Computed values

Calculations on RuCp adsorbed on Ru/Si-terminated CsCl-type RuSi(110) with rev-vdW-DF2 yield a shortest bond from adsorbate Ru to surface Si of 2.38 Å, a shortest bond from adsorbate Ru to surface Ru of 2.49 Å, a longest Ru-C bond length within the adsorbate of 2.28 Å and a longest C-C bond length within the adsorbate of 1.44 Å.
With CCSD(T)//PBE0-D3(BJ), we obtain for the gas-phase reaction Al(Me-amd)(CH3)2 → Al(CH3)3 + CH3NCNCH3 (Me-amd: N,N'-dimethylacetamidinate) (remark: the same calculation in ωB97M-V missed its lab check on main-group barriers; the saddle lies below the separated products; a bond opens before this saddle, over an unknown barrier) an activation enthalpy at 298 K (one step) of 254.7 kJ/mol.
With GGA-PBEsol, we obtain for F segregated at the fcc Rh Σ5 (210)[001] symmetric tilt GB (areal solute density 1.24 atoms/nm²) (remark: the same calculation in r2SCAN missed its lab check) a segregation energy from its most stable site in bulk Rh (negative if bound) (most stable site) of -1.39 eV.
With r²SCAN+rVV10 with PBEsol's Born charges and ε∞, we obtain for a perovskite cell of 8 SrTiO3 units with co-substitution of 1 Sr by Y and 1 Ti by Al (single stress-free SQS, space group P1, pseudocubic axes a ≤ b ≤ c, single-domain response at 0 K and constant strain) (remark: this method missed its lab check; the cell is polar, so this may be a frozen ferroelectric's response; omits the quantum motion that keeps real SrTiO3 non-polar) a mean static permittivity of 145, a static permittivity along a of 232, a static permittivity along b of 107 and a static permittivity along c of 96.3.